DFT results

1. GeH8 (space group I-4m2), at 1 GPa: r²SCAN+D3(BJ) (remark: doubtful: two programs disagree under rev-vdW-DF2) harmonic average of the effective mass of holes over crystal directions 2.102 m₀